| Formula | Space group | Functional | ΔHf [eV atom⁻¹] |
|---|---|---|---|
| lithium pentafluorooxotellurate(VI) | C2/m | r2SCAN | -2.2 |